Simulation summary

When ordered Cd0.5Zn0.5Se [R3m, #160] is calculated with r2SCAN+D3(BJ), the formation energy is -0.75 eV per atom.